DFT-r2SCAN predicts that tetragonal Cu3YBa2O6 has a ΔEf of -2.13 eV per atom. r2SCAN+rVV10 gives rhombohedral ordered Ga0.2Al0.8N (R3m) a ΔEf of -1.48 eV per atom. DFT-r2SCAN gives cubic thallium barium tantalum oxide TlBa2TaO6 (Fm-3m) a ΔEf of -2.68 eV per atom. r2SCAN+U gives Mn4CrO8 (C2/m) a ΔEf of -1.98 eV per atom. DFT-r2SCAN predicts that orthorhombic lanthanum ruthenium hydride LaRuH5 (Immm) has a ΔEf of -0.53 eV per atom. DFT-r2SCAN gives Sr2ScAsO6 (Fm-3m) a ΔEf of -2.89 eV per atom. DFT-r2SCAN gives double perovskite NbLuBa2O6 a ΔEf of -3.41 eV per atom. DFT-r2SCAN gives FeBAs (Cmcm) a ΔEf of 0.06 eV per atom. DFT-r2SCAN gives Rh2InGa (Fm-3m) a ΔEf of -0.56 eV per atom. DFT-r2SCAN predicts that triclinic zirconium tin oxide Zr5Sn4O15 (P-1) has a ΔEf of -2.86 eV per atom. DFT-r2SCAN gives Pt8Zn (P-3m1) a ΔEf of -0.19 eV per atom. DFT-r2SCAN gives rhombohedral La3SbSe3 (R3c) a ΔEf of -2.10 eV per atom. rev-vdW-DF2 predicts that monoclinic titanium tantalum sulfide TiTaS4 (Cc) has a ΔEf of -1.22 eV per atom. DFT-r2SCAN predicts that orthorhombic Y-Pt-Cu-Au compound YPt2Cu7Au3 (Imm2) has a ΔEf of -0.29 eV per atom. In the lab, AlPO4 (phase not stated) shows a formation enthalpy of -1733.8 kJ/mol (single crystal, 298 K). r2SCAN+rVV10 predicts that AlPO4 (P-1) has a ΔEf of -2.86 eV per atom. DFT-r2SCAN predicts that ScMoO3 (Pnma) has a ΔEf of -2.72 eV per atom. Experiment gives CrO2 (P42/mnm) a formation enthalpy of -2.013 eV/atom (298 K). DFT-PBEsol gives rutile CrO2 (P42/mnm) a ΔEf of -1.97 eV per atom. DFT-r2SCAN gives orthorhombic Mo-Re compound Mo25Re3 (Amm2) a ΔEf of 0.02 eV per atom. r2SCAN+rVV10 predicts that tetragonal ordered Mg0.2Cd0.8O (I4/mmm) has a ΔEf of -1.59 eV per atom. DFT-r2SCAN gives tetragonal calcium protactinium antimonide CaPaSb2 (P4/mmm) a ΔEf of -0.92 eV per atom. DFT-r2SCAN gives Cu2Ga2TeS3 (C2) a ΔEf of -0.58 eV per atom. DFT-r2SCAN gives tetragonal W-Rh compound WRh (P4/mmm) a ΔEf of -0.16 eV per atom. r2SCAN+U predicts that tetragonal thallium barium molybdenum oxide TlBa4Mo5O20 (I-4) (nonmagnetic calculation) has a ΔEf of -2.45 eV per atom. r2SCAN+rVV10 predicts that tetragonal molybdenum digermanide has a ΔEf of -0.14 eV per atom. DFT-r2SCAN gives tetragonal ZnBeSi2As4 (P-42c) a ΔEf of -0.27 eV per atom. DFT-r2SCAN predicts that rhombohedral thallium lead telluride Tl2Pb2Te3 (R-3m) has a ΔEf of -0.44 eV per atom. vdW-DF-cx gives rhombohedral rubidium rhodium iodide Rb3Rh2I9 (R-3c) a ΔEf of -0.77 eV per atom. DFT-r2SCAN predicts that orthorhombic Si3C3H4 (Imm2) has a ΔEf of -0.20 eV per atom. DFT-r2SCAN predicts that hexagonal titanium tin carbide Ti4SnC3 (P63/mmc) has a ΔEf of -0.91 eV per atom. DFT-r2SCAN gives monoclinic Cs2GeSe3 (C2/m) a ΔEf of -1.07 eV per atom. DFT-r2SCAN gives orthorhombic TiZrSi3Se (Cmcm) a ΔEf of -0.87 eV per atom. DFT-r2SCAN gives monoclinic Ta-W-Ir-Pt compound TaW3Ir4Pt4 (C2/m) a ΔEf of -0.38 eV per atom.